Computed values

crystal; case; theory; remark; reaction energy from the separated reactants to the separated products [eV]
amorphous HfO₂ with 6.7 OH/nm²; "reaction C5H7O2* + H2O → Hacac + OH* at a full inhibitor layer of acetylacetone (enol) (bound by Hacac + OH* → C5H7O2* + H2O; 3.3 per nm²), 1.19 nm² supercell"; ωB97M-V//r²SCAN+rVV10; "r2SCAN+rVV10 missed its lab check on layers' densities and losses; one patch of a glass that a learned potential made"; 0.79